When the band of the Si-O stretch of O bonded to Hf and Si (one mode per cell) at the reacting site after the step O-H* + HfCp(NMe2)3 → O-Hf(NMe2)3* + CpH on (101)-oriented alpha-cristobalite SiO2 with 4.9 Q3 Si-OH surface sites per nm² (computational cell 1.6 nm² in area) is calculated with PBEsol (remark: such values missed their lab check in r2SCAN+rVV10; the product may have lower forms), the harmonic wavenumber is 1044 cm⁻¹.